Q: What does r²SCAN on HSE06 geometries give for Co on B's site in BN (space group F-43m) (charge -1, spin 3/2, about Td symmetry, nucleus: N with 3 B at 1.50 Å and 1 Co at 1.82 Å, 1.82 Å from the atom with the most spin, mean of 4 alike)?
A: The ¹⁴N quadrupole coupling constant e²qQ/h is -2.02 MHz and the Voronoi atomic spin population ρ is 0.107 electrons.

Task: estimate the rev-vdW-DF2//r²SCAN+rVV10 result for tetragonal SrTiO₃(001) (TiO₂ termination), clean at the outset, carrying 5.0 adsorbed HBr per nm² (1.21 nm² supercell) (remark: a rebuilt layer, which a real surface needn't reach).
Answer: vacuum potential energy step change from the unmodified surface, relative to the deep-slab potential 1.11 eV